First-principles data

crystal, symmetry, system, functional, remark, result
MgGeIn2O5, P3m1, -, TASK, doubtful, harmonic average of the effective mass of holes over crystal directions 2.116 m0
Al5As7GaIn, R3m, in the InGaAl5P7 lattice, PBEsol, -, bulk modulus 108 GPa
Ga4InLiSe8, P-42m, -, PBEsol0, -, calculated VBM–CBM gap 2.3 eV
MgPtSn, F-43m, -, MACE-MPA-0 (machine-learned potential), -, polycrystalline shear modulus in the Voigt-Reuss-Hill approximation 27.47 GPa; Young's modulus E in the Hill approximation 73.72 GPa; elastic modulus C11 107.9 GPa; elastic modulus C12 62.65 GPa; elastic modulus C44 31.27 GPa; ν_VRH 0.342
AsS2, C2/m, -, HSE06+D3(BJ), -, V/N 19 A^3/atom
Mg5CrNi2O8, P4/mmm, -, r²SCAN, -, V/N 9 A^3/atom
CrIn2O6, I-42m, -, r²SCAN, -, volumetric mass density 5.649 g/cm3; avg. NN distance rNN 1.891 Å; unit-cell edge length a 3.949 Å; cell parameter along the c axis 14.24 Å; ⟨d⟩ from the Cr site to its 4 NNs 1.653 Å
Ti2MnIr2CoAl2, P-4m2, -, r²SCAN, doubtful, formation energy from the elements -0.8 eV/atom